Simulation summary

| crystal | symmetry | functional | formation energy [eV/atom] | experiment |
|---|---|---|---|---|
| Re2NiIr | Cmcm | DFT (r2SCAN) | -0.14 | - |
| monoclinic potassium platinum arsenide KPt2As2 | #11 | DFT (r2SCAN) | -0.47 | - |
| monoclinic sodium copper iron oxide Na2CuFe2O6 | #5 | DFT (r2SCAN) | -1.43 | - |
| KPd2InTe4 | I-42m | DFT (r2SCAN) | -0.44 | - |
| tetragonal lithium oxide LiO3 | #102 | DFT (r2SCAN) | -0.60 | - |
| orthorhombic cadmium hafnium oxide CdHfO3 | #30 | DFT (PBE) | -2.40 | - |
| TlSe | Fm-3m | r2SCAN+rVV10 | -0.34 | TlSe (I4/mcm): formation enthalpy -0.318 eV/atom (298 K) |
| hexagonal cesium nickel oxide CsNiO3 | #194 | DFT (r2SCAN) | -1.02 | - |
| orthorhombic titanium aluminum boride Ti5Al2B4 | #71 | DFT (r2SCAN) | -0.77 | - |
| orthorhombic yttrium molybdenum carbide YMoC2 | #62 | DFT (PBE) | -0.27 | - |
| tetragonal cesium manganese fluoride CsMnF4 | #123 | r2SCAN+U | -2.96 | - |
| tetragonal sodium cadmium iodide Na2CdI4 | #121 | HSEsol | -1.05 | - |
| tetragonal cesium iron titanium oxide Cs2FeTiO4 | #82 | r2SCAN+U | -2.29 | - |
| cubic Mn-Fe-Co compound MnFe2Co | #216 | DFT (PBE) | 0.04 | - |
| tetragonal NH4SnI5 | #111 | DFT (r2SCAN) | -0.42 | - |
| monoclinic sodium molybdenum oxide NaMo2O4 | #11 | r2SCAN+rVV10 | -2.08 | - |
| RbSb(BF4)F3 | R3m | DFT (PBE) | -2.71 | - |
| cubic CrSr2SbO6 | #225 | r2SCAN+U | -2.61 | - |
| NiMnO(AsO4) | C2/c | DFT (r2SCAN) | -1.54 | - |
| tetragonal LiSiBO4 | #82 | DFT (r2SCAN) | -2.78 | - |
| orthorhombic cesium copper gold oxide Cs2CuAuO2 | #44 | HSE06+D3 | -0.89 | - |
| K2CoPdF6 | P21/m | DFT (PBE) | -2.02 | - |
| monoclinic FeSbO4 | #8 | DFT (r2SCAN) | -1.60 | - |
| Tl2GeSiTe4 | I-42m | r2SCAN+rVV10 | -0.18 | - |
| monoclinic lanthanum hafnium tantalum oxide LaHf2TaO8 | #3 | DFT (r2SCAN) | -3.59 | - |
| hexagonal U-Rh-Hg-Zn compound U3Rh2HgZn3 | #189 | DFT (r2SCAN) | -0.35 | - |
| cubic barium lutetium niobium oxide Ba2LuNbO6 | #225 | DFT (r2SCAN) | -3.41 | - |
| trigonal U5ON3 | #156 | DFT (r2SCAN) | -1.54 | - |
| orthorhombic ThGdAsO2 | #64 | DFT (r2SCAN) | -3.10 | - |
| tetragonal lithium palladium hydride LiPdH | #123 | DFT (r2SCAN) | -0.42 | - |
| CoF4 | Cmc21 | DFT (r2SCAN) | -1.75 | - |
| tetragonal Ba-Mg-Sn compound BaMgSn | #129 | DFT (PBE) | -0.60 | - |